First-principles data

Σ3 (111)[1-10] symmetric tilt grain boundary in fcc Au, uniaxial tension normal to the boundary at 0 K, in-plane lattice fixed, 12-site bicrystal, narrowest width 2.9 Å, boundary spacing 14 Å, 450 eV plane-wave cutoff, strain relative to the clean bicrystal's length by r²SCAN (remark: not fully relaxed) → radius of the largest void, to the nearest nucleus (at 21% strain) 2.4 Å, largest lateral slip between neighbouring atoms (at 21% strain) 1.8 Å